DFT results

ωB97M-V//ωB97X-D3(BJ) gives the gas-phase dissociative ionization e⁻ + Ru(CNMe) → Ru⁺ + CNMe + 2 e⁻ (CNMe: methyl isocyanide) (remark: not checked against measurements; unsure, as CCSD(T) disagrees; an atom's spin-orbit lowering may be too small) a 0 K thermochemical limit for the reaction of 8.62 eV. r2SCAN ΔSCF on r2SCAN+rVV10 geometries gives a C atom (bonded to H and 2 C; one of 3 alike) of intact adsorbed pyridine on silicon (100) surface in the 2×1 reconstruction with one fluorine atom bonded to each dimer atom (coverage 0.85 per nm²) (remark: not checked against measurements; at best metastable, as a reacted form is lower) an initial-state part of the C 1s shift (relative to C bonded to H and 2 C in gaseous pyridine, 1.39 and 1.39 Å from its heavy neighbours) of 2.63 eV. RPBE gives a Si dangling bond with two Ge back bonds and one Si back bond near the interface between a HfO2/SiO2 stack and Si0.75Ge0.25(001) strained to the Si lattice constant (0.6 Å into the Si0.75Ge0.25 from interface 4, the lower (001) face of Si0.75Ge0.25 against SiO2, total charge 0, reaction: Si-H + NH3 → Si-NH2 + H2) (remark: one path at one site in one model; the bonds that change differ from those named; an end point may not be fully relaxed; the path dips below its end; not checked against measurements) a ΔE_rxn of 0.20 eV. harmonic transition-state theory on rev-vdW-DF2 gives MoO(OH)Br2(a) → MoO2Br2(a) + H(a) on the Mo(321) facet (remark: this method missed its lab check on barriers) a log10 k_fwd (s⁻¹) at 200 °C of 8.7, a log10 k_fwd (s⁻¹) at 300 °C of 9.4, a log10 k_fwd (s⁻¹) at 400 °C of 10.0 and a log10 of the reverse rate constant in s⁻¹ at 300 °C, per site at unit coverages of -0.3. RPBE//r2SCAN+rVV10 gives the etch step HBr(g) → Br (on 3 Y) + H (on 1 O) (HBr splitting its H-Br bond, starting over Y and O) on clean (111) face of Y2O3 in the bixbyite structure (1.94 nm² cell) (remark: not checked against measurements) an E(product) − E(separated reactants) of -2.78 eV. rev-vdW-DF2 gives CH2CHCHO adsorbed on the Rh(111) surface (remark: this method missed its lab check) an adsorption energy, with more negative values meaning stronger binding of -2.13 eV and an E_form (ref. CH4(g), H2O(g), H2(g)) of 2.46 eV. PBE0-D3(BJ) predicts that gaseous CoCp(CO)(SMe2) (remark: a ground state's spin is unsure) has a shortest Co-C bond length (center to ligand) of 1.703 Å, a longest Co–C distance from central atom to ligand of 2.091 Å, a distance from the central Co to the ligand S atom of 2.140 Å, an IAO atomic charge at the Co centre of 0.53 e and a net atomic charge of the central cobalt atom by Bader partitioning of 0.53 e. PBE0-D3(BJ)//ωB97X-D3(BJ) predicts that the gas-phase dissociative electron attachment e⁻ + HfF3(NMe2) → HfF3⁻ + NMe2 (remark: not checked against measurements) has a 0 K thermochemical limit for the reaction of 2.85 eV.